Computed values

Within r²SCAN+rVV10 with HSE06 band edges, the YTaO$_{4}$(001)/NaMgF$_{3}$(010) heterojunction is found to have an E$_{v}$(YTaO$_{4}$) - E$_{v}$(NaMgF$_{3}$) of 1.11 eV and an E$_{c}$(YTaO$_{4}$) - E$_{c}$(NaMgF$_{3}$) of -2.87 eV.